* PtS (space group No. 84), -1% (100) biaxial strain: PET-OMAD-S (machine-learned potential) strain energy 2.234 meV per atom, mean biaxial stress (tension positive) -2.152 GPa
* CSe2 (space group No. 136): LAK (remark: doubtful: it includes the strain energy of another functional's geometry) total energy with respect to the Pnma structure 19.96 meV per atom